DFT results

r²SCAN with hybrid band edges gives amorphous Ta0.6Ge0.4O2.3 on 4H-SiC (remark: a learned potential made the glass; this method failed a lab check: barrier for electrons) an electron barrier of 0.631 eV.
r²SCAN with HSE06 band edges gives Nb2AlC/c-BN(110) (remark: this method failed its lab check) an electron barrier of 3.09 eV and a hole barrier of 2.70 eV.